Simulation summary

Within rev-vdW-DF2, orthorhombic FeCuSeTe (space group Pmm2) (-1.6% biaxial strain in the (001) plane) is found to have a volume of 21.1 Å³/atom.
hexagonal MoRu6Si6 (space group P6/mmm) was studied in PBE, where its volume equals 14.3 Å³/atom.
trigonal VWN2 (space group P3m1) was studied in LDA, where its volume equals 10.9 Å³/atom.
Bi2Te (space group P4/nmm) (at 2 GPa) was studied in PBE+D3(BJ), where its volume equals 28.8 Å³/atom.
Within PET-OMat-S (machine-learned potential), orthorhombic CdMgSe2 (space group Pmn2_1) is found to have a volume of 28.4 Å³/atom.
Within PET-OMat-S (machine-learned potential), Ge3Si3N8 (space group R-3m) is found to have a volume of 9.3 Å³/atom.
Within PBEsol, cubic SnPdCoTi (space group F-43m) (at 15 GPa) is found to have a volume of 13.9 Å³/atom.
hexagonal SiGe (space group P6_3/mmc) was studied in LDA, where its volume equals 17.2 Å³/atom.